First-principles data

According to r²SCAN+rVV10, a top Hf atom (originally bonded to 6 O) carrying 3 acac (the surface has 3 H on its O atoms) on bare m-HfO$_2$(-111) surface (surface unit cell of 1.31 nm²) (remark: a state may be metastable; crowded by its periodic images) has a Hf Bader charge of 2.73 e, a summed ligand Bader charge of -2.18 e, an outward shift of the Hf atom of 1.83 Å, a smallest bond length linking the hafnium atom to the surface of 1.94 Å and a CN of Hf to the surface (remaining bonds, excluding ligands) of 3.

According to r²SCAN+rVV10, a top Hf atom (originally bonded to 4 O and 3 Cl) carrying 2 py (py = pyridine) on Cl-terminated (-111) surface of monoclinic HfO$_2$ with 9.2 Cl atoms per nm² (surface unit cell of 1.31 nm²) (remark: a state may be metastable; crowded by its periodic images; includes the strain of a crowded layer) has a Hf Bader charge of 2.54 e, a summed ligand Bader charge of 0.21 e, an outward shift of the Hf atom of 4.16 Å, a smallest bond length linking the hafnium atom to the surface of 2.53 Å and a CN of Hf to the surface (remaining bonds, excluding ligands) of 1.